Calculated properties

According to HSE06@PBE, NbOI2 [C2] has a theoretical lowest direct band-gap energy E_dir of 1.796 eV.

According to WC, RuRhGa2 [Fm-3m] (remark: doubtful: it includes the strain energy of another functional's geometry) has a formation energy of -0.55 eV/atom.

At the vdW-DF-cx level, the (0 1 0) AgCuS surface [Cmcm, #63] (slab thickness = 13.4 Å) shows a conduction band minimum below the vacuum level of 4.56 eV.

At the DFT-PBEsol level, the (11-20) CoCu surface [P-6m2, #187] (slab thickness = 8.6 Å) shows a mean NN distance of 2.367 Å, a slab thickness between the outermost nuclei of 7.371 Å and a shortest interatomic contact of 2.272 Å.